Simulation summary

Task: estimate the PBE+D3(BJ) result for hexagonal Al2NP [P-6m2, hexagonal] (under 6 GPa pressure).
Answer: change in volume -7.571 %